DFT-LDA run on O12Pd2SeSr2Te in C2 finished: hole effective mass m_h* harmonically averaged over directions = 3.578 m_0
vdW-DF3-opt1 run on AlGaSSe2 in Cm, ordering with Cm symmetry, 57% of pairs unlike (remark: doubtful: it includes the strain energy of another functional's geometry) finished: enthalpy of formation = -0.78 eV per atom
DFT (PBEsol) run on AlBa4Mg3 in P4/mmm finished: compression modulus = 20 GPa
r2SCAN meta-GGA run on YSc2Sb3 in I4/mmm finished: electronic density of states near the Fermi level (within about 0.2 eV) = 0.130 states/eV per atom, isotropic shear modulus μ (Hill approximation) = 39.94 GPa, aggregate Young's modulus Y (VRH) = 99.90 GPa, elastic constant C11 = 115.9 GPa, elastic constant C12 = 60.14 GPa, elastic constant C13 = 23.09 GPa
r2SCAN meta-GGA run on AgF6Ru in R-3, +2.4% axial strain along [0001] at fixed cross-section (remark: doubtful) finished: conduction-band effective mass = 2.07 m_0
DFT (PBEsol) run on MgS2Zn in Pmc21, uniaxial [010] strain of -3.6% finished: hole effective mass m_h* harmonically averaged over directions = 0.592 m_0, strain energy per atom = 5.726 meV per atom, tension-positive uniaxial stress = -2.315 GPa
SevenNet-l3i5 (machine-learned potential) run on Ba3OS2 in P-3m1, P-3m1 order with 17% unlike pairs finished: total energy with respect to the P-3m1 configuration with 33% unlike-atom pairs = -0.845 meV per atom
ωB97X run on C24H15F6O8PTe8 in P-1 (remark: doubtful) finished: calculated E_g^dir = 3.449 eV
PET-OMat-S+D3(BJ) (machine-learned potential) run on C26H10N4 in P-1, at p = 4 GPa finished: lowest zone-center optical phonon frequency (negative if imaginary) = 61.89 cm-1
DFT (PBEsol) run on LaGdGeN2O2 in P3m1 finished: hole effective mass m_h* harmonically averaged over directions = 2.256 m_0, maximum local spin moment = 6.778 μ_B
r2SCAN meta-GGA run on AgCoCu2 in Pmm2 finished: a-axis length = 2.644 Å, b lattice parameter = 8.697 Å, unit-cell edge length c = 4.494 Å, density = 9.447 g/cm3, average nearest-neighbor distance = 2.546 Å
PET-OMat-S (machine-learned potential) run on GeLi2Se3 in Imm2 (remark: without LO-TO splitting) finished: highest optical phonon frequency at Γ = 344 cm-1
PBEsol+D3 run on chalcopyrite GeMgP2, under biaxial strain of +3% in the (001) plane finished: calculated band-gap energy = 0.95 eV; vs measured: unstrained GeMgP2 (sphalerite, F-43m): band gap 2.0 eV
DFT (PBEsol) run on Au5In2Sn2 in P-3m1 (remark: doubtful) finished: unit-cell edge length c = 11.98 Å
HSE06+D3(BJ) run on CuGaP2Se6 in P-31c finished: calculated band-gap energy = 1.15 eV
r2SCAN meta-GGA run on Ba2MgBi2 in Cmc21, -2.4% uniaxial strain along [010], other dimensions held finished: hole effective mass m_h* harmonically averaged over directions = 0.275 m_0, strain energy per atom = 3.874 meV per atom, tension-positive uniaxial stress = -1.175 GPa